Within PBE, Fe2CoNiB4 (Pm) (+1% biaxial strain in the (001) plane) is found to have a volume of 7.9 Å³ per atom.
ordered In0.5Al0.5Bi (P3m1) was studied in PET-OMAD-S (machine-learned potential), where its bulk modulus equals 38 GPa.
Sr3Ni8Pb3 (Pnnm) was studied in PBE, where its lattice constant a equals 10.54 Å, its lattice constant b equals 12.62 Å and its lattice constant c equals 4.196 Å.
A sheet of As4Se3S3 (+1% uniaxial strain along a shortest lattice vector) was studied in PBE, where its energy relative to the unstrained cell equals -0.088 meV/atom and its uniaxial stress, positive in tension equals 0.045 N/m.